the intermediate in the aqueous cleavage of the Si-Br bond of SiH2(SiH3)-Br (a cluster model of silicon after a halogen's etch) by water (3 further explicit waters, in pure water, associative path; at this point: adduct) was studied in ωB97M-V/SMD//B3LYP-D4, where its WBI of the Si–Br bond to the leaving group equals 0.38, its IAO partial charge of the central Si equals 0.69 e, its leaving Br atom charge (IAO) equals -0.69 e and its Wiberg bond order (WBO) of the new silicon–oxygen bond equals 0.44.

Bis(cyclopentadienyl)dihydridomolybdenum adsorbed on amorphous SiO2 with 4.1 OH per nm² (1.45 nm² cell) was studied in transition-state theory on HSE06-D3(BJ)//r²SCAN+rVV10 (remark: not checked against measurements; one patch of a glass that a learned potential made; the slab has a lower form), where its activation energy of non-dissociative desorption at 250 °C (Arrhenius) equals 1.24 eV, its decadic logarithm of the molecular desorption rate constant in s⁻¹ at 150 °C equals 2.5, its decadic logarithm of the molecular desorption rate constant in s⁻¹ at 250 °C equals 5.4, its decadic logarithm of the molecular desorption rate constant in s⁻¹ at 350 °C equals 7.3 and its decadic logarithm of the molecular desorption rate constant in s⁻¹ at 450 °C equals 8.6.

one adsorbed Rh atom at an A-type step (square, {100}-like step face) on Rh(111) was studied in transition-state theory on PBEsol (remark: the same calculation in r2SCAN+rVV10 missed its lab check on barriers), where its Γ_hop per path for step descent at 25 °C equals 0.37 s⁻¹, its Γ_hop per path for step descent at 100 °C equals 140 s⁻¹, its Γ_hop per path for step descent at 250 °C equals 120000 s⁻¹ and its Γ_hop per path for step descent at 400 °C equals 4.9e+06 s⁻¹.

H interstitial near the amorphous ZrO2/amorphous Al2O3 interface (2.2 Å inside a-Al2O3 from interface 1, coordinated by 1 O (q = +1) or 1 Al (q = -1)) was studied in HISS (remark: one site in one model; the H stays a proton, with its electrons on the stack's own atoms; the same calculation in HSE06 missed its lab check), where its effective U for charge state 0 equals -1.66 eV.